Calculated properties

## GaSb (F-43m) with Zn on 1.56% of the Ga sites (2.7×10²⁰ cm⁻³), periodic array of neutral dopants, at the undoped r2SCAN+rVV10 lattice, no spin-orbit coupling
TASK on r2SCAN geometries results
remark: the same calculation in HSE06 missed its lab check
computed change in Eg on adding as many holes to the undoped host in jellium: 0.000 eV
blue shift of the absorption edge of the undoped host at the same hole concentration in jellium: 0.321 eV
optical effective mass for the same hole doping modelled by a uniform neutralising background instead of dopants: 0.293 mₑ
unscreened plasma energy Ep of the host crystal with the same hole density compensated by jellium instead of dopant ions: 1.14 eV

## InAlP2 (P-4m2) with a substitutional Be concentration of 3.4×10²⁰/cm³ (3.12% of Al lattice sites), ordered alloy supercell, periodic charge-neutral doping, pristine r2SCAN lattice constants, SOC not included
r²SCAN results
remark: the same calculation in HSE06 missed its lab check
computed change in Eg on adding as many holes to the undoped host in jellium: 0.014 eV
optical effective mass for the same hole doping modelled by a uniform neutralising background instead of dopants: 0.590 mₑ
unscreened plasma energy Ep of the host crystal with the same hole density compensated by jellium instead of dopant ions: 0.892 eV

## Ge (Fd-3m) with Cd on 3.12% of the Ge sites (1.4×10²¹ cm⁻³), periodic array of neutral dopants, at the undoped r2SCAN lattice, no spin-orbit coupling, conduction band edge taken at L
LAK on r2SCAN geometries results
remark: the same calculation in HSE06 missed its lab check
computed change in Eg on adding as many holes to the undoped host in jellium: 0.014 eV
blue shift of the absorption edge of the undoped host at the same hole concentration in jellium: 1.207 eV
optical effective mass for the same hole doping modelled by a uniform neutralising background instead of dopants: 0.375 mₑ
unscreened plasma energy Ep of the host crystal with the same hole density compensated by jellium instead of dopant ions: 3.17 eV

## Si3Ge (P-4m2) with Tl on 2.08% of the Si sites (7.5×10²⁰ cm⁻³), ordered alloy, periodic array of neutral dopants, site beside 2 Si and 2 Ge, at the undoped r2SCAN lattice, site symmetry mm2, no spin-orbit coupling
r²SCAN results
remark: the same calculation in HSE06 missed its lab check; another form is close in energy, and other methods may prefer it
computed change in Eg on adding as many holes to the undoped host in jellium: 0.016 eV
optical effective mass for the same hole doping modelled by a uniform neutralising background instead of dopants: 0.345 mₑ
unscreened plasma energy Ep of the host crystal with the same hole density compensated by jellium instead of dopant ions: 1.74 eV

## Si3Ge (P-4m2) with a substitutional Tl concentration of 7.5×10²⁰/cm³ (6.25% of Ge lattice sites), ordered alloy supercell, periodic charge-neutral doping, pristine r2SCAN lattice constants, SOC not included
r²SCAN results
remark: the same calculation in HSE06 missed its lab check
computed change in Eg on adding as many holes to the undoped host in jellium: 0.016 eV
optical effective mass for the same hole doping modelled by a uniform neutralising background instead of dopants: 0.345 mₑ
unscreened plasma energy Ep of the host crystal with the same hole density compensated by jellium instead of dopant ions: 1.74 eV

## cubic BN (F-43m) with C on 6.25% of the N sites (5.3×10²¹ cm⁻³), periodic array of neutral dopants, at the undoped r2SCAN lattice, no spin-orbit coupling
LAK on r2SCAN geometries results
remark: the same calculation in HSE06 missed its lab check
computed change in Eg on adding as many holes to the undoped host in jellium: 0.107 eV
optical effective mass for the same hole doping modelled by a uniform neutralising background instead of dopants: 0.758 mₑ
unscreened plasma energy Ep of the host crystal with the same hole density compensated by jellium instead of dopant ions: 3.11 eV

## GaSb (space group F-43m) doped with 5.5×10²⁰ cm⁻³ Mg occupying 3.12% of the Ga sublattice, periodically repeated neutral impurity, at the pure host's r2SCAN+rVV10 lattice constants, SOC not included
TASK on r2SCAN geometries results
remark: the same calculation in HSE06 missed its lab check
computed change in Eg on adding as many holes to the undoped host in jellium: 0.001 eV
blue shift of the absorption edge of the undoped host at the same hole concentration in jellium: 0.505 eV
optical effective mass for the same hole doping modelled by a uniform neutralising background instead of dopants: 0.307 mₑ
unscreened plasma energy Ep of the host crystal with the same hole density compensated by jellium instead of dopant ions: 1.57 eV

## P-4m2 InAlP2 doped with 6.8×10^20 cm^-3 Te on P sites (3.12% substitution), ordered alloy supercell, periodic charge-neutral doping, pristine r2SCAN lattice constants, SOC not included
r²SCAN results
remark: the same calculation in HSE06 missed its lab check
computed change in Eg on adding as many electrons to the undoped host in jellium: -0.010 eV

## P6_3mc GaN with a substitutional Zr_Ga concentration of 6.1×10²⁰ cm⁻³ (1.39% of Ga sites), periodically repeated neutral dopants, lattice constants fixed at the undoped r2SCAN values, no SOC
TASK on r2SCAN geometries results
remark: the same calculation in HSE06 missed its lab check
computed change in Eg on adding as many electrons to the undoped host in jellium: -0.024 eV
blue shift of the absorption edge of the undoped host at the same electron concentration in jellium: 1.050 eV
optical mass of the pristine host at the same free-electron density with compensating jellium: 0.362 mₑ
unscreened ωp of the jellium-compensated pristine host at equal electron concentration: 1.53 eV

## c-Ge (Fd-3m) at a substitutional Be doping level of 3.4×10²⁰ cm⁻³ (atomic fraction 0.781%), periodic dopants in the neutral charge state, undoped r2SCAN lattice vectors, spin-orbit effects omitted, bottom of the conduction band taken at L
r²SCAN results
remark: the same calculation in HSE06 missed its lab check; the band edge that is followed isn't the host's outermost in this method
computed change in Eg on adding as many holes to the undoped host in jellium: 0.008 eV

## CdTe (space group F-43m) doped with 2.3×10²⁰ cm⁻³ As occupying 1.56% of the Te sublattice, periodically repeated neutral impurity, at the pure host's r2SCAN+rVV10 lattice constants, SOC not included
LAK on r2SCAN geometries results
remark: the same calculation in HSE06 missed its lab check
computed change in Eg on adding as many holes to the undoped host in jellium: 0.003 eV
blue shift of the absorption edge of the undoped host at the same hole concentration in jellium: 0.167 eV
optical effective mass for the same hole doping modelled by a uniform neutralising background instead of dopants: 0.605 mₑ
unscreened plasma energy Ep of the host crystal with the same hole density compensated by jellium instead of dopant ions: 0.717 eV

## ZnS in the cubic F-43m structure with 3.12% of the S atoms replaced by Br (8.0×10²⁰ cm⁻³), periodically repeated neutral dopants, lattice constants fixed at the undoped r2SCAN values, no SOC
HSE06 on r2SCAN geometries results
remark: this method missed its lab check
computed change in Eg on adding as many electrons to the undoped host in jellium: -0.094 eV